{"compound": "magnesium difluoride", "space_group": "#164", "system": "(0001) face", "method": "r²SCAN+rVV10", "γ_surf [J/m2]": 0.11}